Simulation summary

Q: What does DFT-r2SCAN give for a sheet of GeSb2Se4 (+1% uniaxial strain in its plane, at right angles to a shortest lattice vector) (remark: doubtful)?
A: The E_vac − E_VBM is 4.95 eV.

Q: What does HSE06@PBE give for a two-dimensional crystal of GeS?
A: The E_vac − E_VBM is 5.43 eV.

Q: What does DFT-r2SCAN give for a two-dimensional crystal of ZrSe2 (zirconium selenide)?
A: The E_vac − E_VBM is 6.01 eV.

Task: estimate the HSEsol result for a two-dimensional crystal of CuInSe2 (copper indium selenide) (cell parameters taken from CuInTe2).
Answer: E_vac − E_VBM 6.23 eV